Calculated properties

baddeleyite-type hafnium oxide, strontium on the hafnium site next to niobium on the hafnium site (SrHf–NbHf), charge -2, spin 1/2, about C1 symmetry, nucleus: O with 3 Hf at 2.06 to 2.31 Å and 1 Nb at 2.32 Å, 2.32 Å from the atom with the most spin; PBEsol on HSE06 geometries; isotropic hyperfine parameter a for ¹⁷O 0.06 MHz; uniaxial hyperfine constant b of the oxygen-17 nucleus (A∥ = a + 2b) -2.96 MHz; spin density integrated over the atom's Voronoi cell 0.031 electrons
monoclinic zirconia, bismuth on the zirconium site (BiZr), charge 0, spin 1/2, about C1 symmetry, nucleus: O with 2 Zr at 2.05 to 2.14 Å and 1 Bi at 2.13 Å, 2.13 Å from the atom with the most spin; r2SCAN on HSE06 geometries (remark: this charge is never the stable one; in a test radical the isotropic part was over 25% off the all-electron value); isotropic hyperfine parameter a for ¹⁷O -47.2 MHz; uniaxial hyperfine constant b of the oxygen-17 nucleus (A∥ = a + 2b) -17.4 MHz
HfZrO4 (space group Pc), Sr on Hf's site next to Sr on Hf's site, polar orthorhombic phase, Hf and Zr in alternate (001) planes, charge -1, spin 1/2, about C1 symmetry, nucleus: O with 1 O at 2.06 Å, 2 Hf at 2.16 to 2.28 Å and 2 Zr at 2.16 to 2.38 Å, 2.06 Å from the atom with the most spin; DD-PBE0 on HSE06 geometries (remark: this charge is never the stable one); isotropic hyperfine parameter a for ¹⁷O -74.4 MHz; uniaxial hyperfine constant b of the oxygen-17 nucleus (A∥ = a + 2b) -60.8 MHz; ¹⁷O CQ -5.72 MHz; spin density integrated over the atom's Voronoi cell 0.369 electrons
corundum (alumina), ruthenium at an interstitial site (Ru_i), charge +3, spin 1/2, about C1 symmetry, nucleus: O with 3 Al at 1.86 to 2.08 Å and 1 Ru at 1.93 Å, 1.93 Å from the atom with the most spin; r2SCAN on HSE06 geometries (remark: in a test radical the isotropic part was over 25% off the all-electron value); isotropic hyperfine parameter a for ¹⁷O -5.14 MHz; uniaxial hyperfine constant b of the oxygen-17 nucleus (A∥ = a + 2b) -7.57 MHz
hafnium silicate (space group I41/amd), vacancy on the hafnium sublattice next to titanium on the hafnium site (VHf–TiHf), charge -1, spin 1/2, about C1 symmetry, nucleus: O with 1 Si at 1.63 Å and 2 Hf at 2.11 to 2.33 Å, 2.69 Å from the atom with the most spin; HSE06 (remark: this charge is never the stable one); isotropic hyperfine parameter a for ¹⁷O -8.37 MHz; uniaxial hyperfine constant b of the oxygen-17 nucleus (A∥ = a + 2b) -7.10 MHz; ¹⁷O CQ 3.05 MHz; EFG asymmetry parameter η 0.84; spin density integrated over the atom's Voronoi cell 0.038 electrons; s-projected spin magnetization within the atom's PAW sphere 0.001 electrons
zinc oxide, nitrogen on the oxygen site next to silver on the zinc site (NO–AgZn), charge +2, spin 1, about Cs symmetry, nucleus: O with 3 Zn at 1.92 to 1.94 Å and 1 Ag at 2.25 Å, 3.24 Å from the atom with the most spin, mean of 2 alike; DD-PBE0 on HSE06 geometries; isotropic hyperfine parameter a for ¹⁷O -6.57 MHz; uniaxial hyperfine constant b of the oxygen-17 nucleus (A∥ = a + 2b) -2.90 MHz; ¹⁷O CQ 2.21 MHz; spin density integrated over the atom's Voronoi cell 0.032 electrons
cubic yttrium oxide, hafnium on the yttrium site next to germanium on the yttrium site (HfY–GeY), charge -1, spin 1/2, on the Y site with 6 O at a mean 2.28 Å and the Y site with 6 O at a mean 2.28 Å, about C1 symmetry, nucleus: O with 1 Hf at 2.05 Å and 2 Y at 2.26 to 2.27 Å, 3.18 Å from the atom with the most spin; PBEsol on HSE06 geometries; isotropic hyperfine parameter a for ¹⁷O -10.2 MHz; uniaxial hyperfine constant b of the oxygen-17 nucleus (A∥ = a + 2b) -2.50 MHz; spin density integrated over the atom's Voronoi cell 0.025 electrons
low quartz (silica), oxygen interstitial next to hafnium on the silicon site (O_i–Hf_Si), charge +2, spin 1, about C1 symmetry, nucleus: O with 2 Si at 1.62 Å, 2.78 Å from the atom with the most spin; HSE06; isotropic hyperfine parameter a for ¹⁷O -3.25 MHz; uniaxial hyperfine constant b of the oxygen-17 nucleus (A∥ = a + 2b) -1.43 MHz; ¹⁷O CQ -5.26 MHz; EFG asymmetry parameter η 0.32; spin density integrated over the atom's Voronoi cell 0.013 electrons; s-projected spin magnetization within the atom's PAW sphere 0.001 electrons
tetragonal strontium titanate (space group I4/mcm), chromium on the titanium site (CrTi), charge 0, spin 1, about C1 symmetry, nucleus: O with 1 Ti at 1.89 Å, 1 Cr at 1.97 Å and 2 Sr at 2.69 to 2.70 Å, 1.97 Å from the atom with the most spin; r2SCAN on HSE06 geometries (remark: some of the distortion may be the host's own; in a test radical the isotropic part was over 25% off the all-electron value); isotropic hyperfine parameter a for ¹⁷O -0.76 MHz; uniaxial hyperfine constant b of the oxygen-17 nucleus (A∥ = a + 2b) 1.11 MHz
magnesium oxide, lithium on the magnesium site (LiMg), charge +1, spin 1, about Cs symmetry, nucleus: O with 5 Mg at 2.12 to 2.23 Å and 1 Li at 2.31 Å, with the most spin, mean of 2 alike; r2SCAN on HSE06 geometries (remark: HSE06, which gave the structure, may spread the hole too far; in a test radical the isotropic part was over 25% off the all-electron value); isotropic hyperfine parameter a for ¹⁷O -26.3 MHz; uniaxial hyperfine constant b of the oxygen-17 nucleus (A∥ = a + 2b) -30.8 MHz
monoclinic gallium oxide, lead on the gallium site (PbGa), charge 0, spin 1/2, on the Ga site with 6 O at a mean 2.00 Å, about Cs symmetry, nucleus: O with 2 Ga at 1.83 to 1.93 Å and 1 Pb at 2.20 Å, 2.2 Å from the atom with the most spin, mean of 2 alike; r2SCAN on HSE06 geometries (remark: this charge is never the stable one; in a test radical the isotropic part was over 25% off the all-electron value); isotropic hyperfine parameter a for ¹⁷O -86.8 MHz; uniaxial hyperfine constant b of the oxygen-17 nucleus (A∥ = a + 2b) -23.1 MHz
rutile GeO2 (space group P42/mnm), Os on Ge's site, charge +1, spin 3/2, about D2h symmetry, nucleus: O with 3 Ge at 1.88 to 1.91 Å, 3.45 Å from the atom with the most spin, mean of 4 alike; DD-PBE0 on HSE06 geometries (remark: the ground state is unsure); isotropic hyperfine parameter a for ¹⁷O -2.75 MHz; uniaxial hyperfine constant b of the oxygen-17 nucleus (A∥ = a + 2b) -0.51 MHz; ¹⁷O CQ 8.16 MHz; spin density integrated over the atom's Voronoi cell 0.010 electrons
rutile tin dioxide (space group P42/mnm), nickel on the tin site (NiSn), charge +1, spin 1/2, about C2v symmetry, nucleus: O with 1 Ni at 1.91 Å and 2 Sn at 2.09 to 2.11 Å, 2.66 Å from the atom with the most spin, mean of 4 alike; DD-PBE0 on HSE06 geometries; isotropic hyperfine parameter a for ¹⁷O -3.00 MHz; uniaxial hyperfine constant b of the oxygen-17 nucleus (A∥ = a + 2b) -5.06 MHz; ¹⁷O CQ 8.87 MHz; spin density integrated over the atom's Voronoi cell 0.022 electrons